Computed values

crystal	space group	system	method	remark	specific surface energy [J/m²]
RhCoPt2	R-3m	(11-20) surface, 6.7 Å film	DFT (r2SCAN)	doubtful	2.13